Calculated properties

| formula | symmetry | functional | CIELAB lightness | CIELAB a* | CIELAB yellow-blue coordinate b* | CIELAB chroma |
|---|---|---|---|---|---|---|
| Sc3Pd2PtGa3 | P-62m | r²SCAN | 80 | -5 | 11 | 12 |